{"formula": "monoclinic potassium hydrogen sulfide", "sg": "P21/m, No. 11", "xc": "evGW0@r2SCAN", "computed minimum direct band gap [eV]": 6.234}
{"formula": "monoclinic YScAl2N4", "sg": "P2/m, No. 10", "xc": "DD-RSH-CAM", "computed minimum direct band gap [eV]": 1.989}
{"formula": "monoclinic TiSnPtSe6", "sg": "Cm, No. 8", "xc": "GW (G₀W₀@HSE06)", "computed minimum direct band gap [eV]": 1.378}
{"formula": "tetragonal Ba2HfS2Se2", "sg": "I4/mmm, No. 139", "case": "(001) biaxial strain, ε = -1.2%", "xc": "PBEsol", "computed minimum direct band gap [eV]": 0.443}
{"formula": "GeSi11", "sg": "Pmm2", "xc": "r2SCANh", "computed minimum direct band gap [eV]": 1.328}
{"formula": "In3Ga3Al2N8", "sg": "R3m", "xc": "HSE06", "computed minimum direct band gap [eV]": 1.439}
{"formula": "orthorhombic ordered GaP0.2As0.4Sb0.4", "sg": "Imm2, No. 44", "xc": "r2SCANh", "computed minimum direct band gap [eV]": 1.088}
{"formula": "trigonal YPO2S", "sg": "P3m1, No. 156", "xc": "RS-DDH", "computed minimum direct band gap [eV]": 3.426}
{"formula": "tetragonal Ga2AlP3", "sg": "I-4m2, No. 119", "case": "(001) biaxial strain, ε = +1%", "xc": "HSE06", "computed minimum direct band gap [eV]": 2.378}
{"formula": "rocksalt sodium fluoride", "case": "(111) biaxial strain, ε = -3%", "xc": "LDA", "computed minimum direct band gap [eV]": 6.537, "measured": "unstrained NaF (Fm-3m): band gap 11.5 eV (approximate value)"}
{"formula": "monoclinic ordered MgHf0.5Zr0.5N2", "sg": "P2/m, No. 10", "case": "(010) biaxial strain, ε = +2.4%", "xc": "MS1", "computed minimum direct band gap [eV]": 1.338}
{"formula": "Ba4Zn2As3P", "sg": "Cm", "xc": "rev-vdW-DF2", "computed minimum direct band gap [eV]": 0.760}